First-principles data

## MgNi (space group P4/mmm, no. 123)
SOGGA11 results
lowest optical phonon at the zone centre (negative if imaginary): 247.6 cm⁻¹

## delafossite PtCoO<sub>2</sub>, +2.4% biaxial strain in the (0001) plane, other dimensions held
DFT-r2SCAN results
lowest optical phonon at the zone centre (negative if imaginary): 160.9 cm⁻¹

## HfRu<sub>4</sub>VN<sub>6</sub> (space group P3m1, no. 156)
PET-OMat-S (machine-learned potential) results
lowest optical phonon at the zone centre (negative if imaginary): -108.6 cm⁻¹

## MgAg2SnTe4 (space group I-4), +1.2% uniaxial strain along [100]
DFT-r2SCAN results
lowest optical phonon at the zone centre (negative if imaginary): 27.89 cm⁻¹

## Mg<sub>3</sub>Hg<sub>3</sub>Se<sub>2</sub>S<sub>4</sub> (space group Cm, no. 8)
DFT-PBEsol results
lowest optical phonon at the zone centre (negative if imaginary): 25.95 cm⁻¹

## CaCdF<sub>4</sub> (space group I4<sub>1</sub>/amd, no. 141)
DFT-PBEsol results
lowest optical phonon at the zone centre (negative if imaginary): 77.19 cm⁻¹
mean electronic relative permittivity: 2.587
long-wavelength refractive index (mean over directions): 1.609
birefringence (extraordinary less ordinary index): 0.002

## famatinite-type Cu<sub>3</sub>AsSe<sub>4</sub>
DFT-PBEsol results
lowest optical phonon at the zone centre (negative if imaginary): 61.52 cm⁻¹

## Mg3O2Se (space group Immm)
DFT-r2SCAN results
lowest optical phonon at the zone centre (negative if imaginary): -202.7 cm⁻¹
mean electronic relative permittivity: 4.137
long-wavelength refractive index (mean over directions): 2.034

## Si<sub>2</sub>CGe (space group Fmm2, no. 42), -1.6% uniaxial strain along [001]
DFT-PBEsol results
lowest optical phonon at the zone centre (negative if imaginary): 145.7 cm⁻¹

## Cs<sub>3</sub>RbN<sub>6</sub>Br<sub>2</sub> (space group P4, no. 75)
PET-OMat-S (machine-learned potential) results
lowest optical phonon at the zone centre (negative if imaginary): 36.12 cm⁻¹

## Rb<sub>2</sub>CaMgBi<sub>2</sub> (space group P-4m2, no. 115)
r2SCAN+D3(BJ) results
lowest optical phonon at the zone centre (negative if imaginary): 52.59 cm⁻¹

## MoAs (space group P4/nmm, no. 129)
DFT-r2SCAN results
lowest optical phonon at the zone centre (negative if imaginary): 129.0 cm⁻¹
resistivity from phonons at 300 K (in the basal plane): 19.71 μΩ cm
resistivity from phonons at 300 K (along c): 27.92 μΩ cm
electron-phonon coupling constant λ: 0.606
electrons' mean free path at 300 K: 4.657 nm

## Pd<sub>2</sub>B (space group Pnnm, no. 58), -1.2% biaxial strain in the (100) plane
DFT-HSE06 results
lowest optical phonon at the zone centre (negative if imaginary): 90.99 cm⁻¹

## LaBiO<sub>3</sub> (space group R-3, no. 148), at 2 GPa
DFT-r2SCAN results
lowest optical phonon at the zone centre (negative if imaginary): 98.42 cm⁻¹
mean electronic relative permittivity: 5.032
long-wavelength refractive index (mean over directions): 2.243
birefringence (extraordinary less ordinary index): -0.077

## BaSrAuSb (space group F-43m, no. 216)
DFT-r2SCAN results
lowest optical phonon at the zone centre (negative if imaginary): 42.24 cm⁻¹

## TaCo2Al (space group Fm-3m), -1.5% biaxial strain in the (001) plane
SevenNet-0 (machine-learned potential) results
lowest optical phonon at the zone centre (negative if imaginary): 55.85 cm⁻¹

## SiSe<sub>2</sub> (space group P6<sub>3</sub>22, no. 182)
rev-vdW-DF2 results
lowest optical phonon at the zone centre (negative if imaginary): -141.8 cm⁻¹

## Ni<sub>2</sub>AuCu (space group P4/mmm, no. 123)
EAM (force field) results
lowest optical phonon at the zone centre (negative if imaginary): 123.9 cm⁻¹

## BaSe3 (space group C2/m)
DFT (LDA) results
lowest optical phonon at the zone centre (negative if imaginary): -125.5 cm⁻¹

## Sn<sub>3</sub>Pt<sub>2</sub>S<sub>8</sub>Se<sub>2</sub> (space group P3m1, no. 156), -1.5% uniaxial strain along [11-20], other dimensions held
rVV10 results
lowest optical phonon at the zone centre (negative if imaginary): 15.74 cm⁻¹

## NbPtGe (space group P6<sub>3</sub>mc, no. 186)
DFT-PBEsol results
lowest optical phonon at the zone centre (negative if imaginary): 76.27 cm⁻¹

## VInO<sub>2</sub> (space group R-3m, no. 166)
DFT-PBEsol results
lowest optical phonon at the zone centre (negative if imaginary): 52.13 cm⁻¹

## W<sub>8</sub>NbMo (space group P-1, no. 2), -4.5% biaxial strain in the (001) plane, other dimensions held
DFT-PBEsol results
lowest optical phonon at the zone centre (negative if imaginary): 149.6 cm⁻¹

## cubic perovskite CsHgF<sub>3</sub> (space group Pm-3m, no. 221), -2.4% biaxial strain in the (111) plane
DFT-PBEsol results
lowest optical phonon at the zone centre (negative if imaginary): 48.12 cm⁻¹